Simulation summary

Formula  Case  Theory  Remark  Result
the reaction H2* → 2 H* on Si-terminated PtSi(011) (axes b < a < c) precovered with 11.4 F per nm²  1.58 nm² cell  RPBE//rev-vdW-DF2  the layer has a lower arrangement that the search missed; the surface itself rearranges; counts from the reactant's rearranged layer; the search may have missed a lower arrangement of the layer; may include a further rebuilding of the surface; the layer is metastable; the clean surface was searched harder than the layer  ΔE$_a$,app (covered − clean), with gas-phase reference states 1.24 eV
the gas-phase dissociative ionization e⁻ + Mo(NtBu)2(NMe2) → Mo(NtBu)2 + NMe2⁺ (rearranged) + 2 e⁻  -  B2GP-PLYP-D3(BJ)//ωB97X-D3(BJ)  not checked against measurements; a ground state's spin is unsure  thermodynamic energy threshold E$_{thr}$ at 0 K 9.57 eV
bare AlN(10-10)  Hf atom (in C9H24HfN3; bonded to 3 N, and to 2 N of the surface) of reacted Hf(NEtMe)4 (split into C9H24HfN3 (on Al and N) and C3H8N (on Al)), coverage 0.59 per nm²  PBEsol ΔSCF on r2SCAN+rVV10 geometries  its lab check passed, but had no case like this; its calibration, in a metal, may not carry over; other products may be lower; less sure for a transition metal in a compound  Hf 4f7/2 BE (vs. E$_{vac}$ of the adsorbate-free surface, one-point calibration to experiment) 20.96 eV
gaseous B(OiPr)2  name: diisopropoxoboron  binary-encounter-Bethe (BEB) theory on G0W0 levels//ωB97X-D3(BJ)  this method missed its lab check  maximum total electron-impact ionization cross section 22.4 Å²